Calculated properties

Within r²SCAN, tetragonal Nb2IrPt5 [I4/mmm] (-1% uniaxial strain along [100]) is found to have a cell volume per atom of 15.5 Å3/atom.
monoclinic Pb5Si3 [Cm] was studied in PET-OMAD-S (machine-learned potential) (remark: without LO-TO splitting), where its maximum zone-center phonon frequency (no LO-TO splitting) equals 287 cm⁻¹.
Cd2PbZnSTe3 [Amm2] was studied in r²SCAN, where its lowest optical phonon frequency at Γ (imaginary shown as negative) equals -30.40 cm⁻¹.
Within MACE-MPA-0 (machine-learned potential), orthorhombic ScNbO4 [Cmc21] is found to have a lowest optical phonon frequency at Γ (imaginary shown as negative) of 50.73 cm⁻¹.
rhombohedral ordered HgS0.4Se0.6 [R3m] was studied in Stillinger-Weber (force field), where its elastic stiffness coefficient c44 equals 18.68 GPa, its Hill-averaged Poisson ratio equals 0.340, its aggregate compressional wave velocity V_P equals 3.257 km s⁻¹, its transverse acoustic velocity v_T in polycrystalline form equals 1.604 km s⁻¹ and its Debye temperature Θ_D from the average sound velocity equals 179.0 K.
Within r2SCAN+rVV10, Ti3RuRh2 [P4/mmm] is found to have a density of electronic states g(E) within roughly 0.4 eV on either side of the Fermi level of 1.022 states/eV per atom.
cubic ScAgGa2 [Fm-3m] was studied in r²SCAN, where its ΔE_f equals -0.30 eV per atom.
ScBi2S4Br [C2/m] was studied in GGA-PBEsol (remark: doubtful: it relaxed to a cell whose proportions differ from the given one's by over 8%), where its lowest optical phonon frequency at Γ (imaginary shown as negative) equals 43.54 cm⁻¹.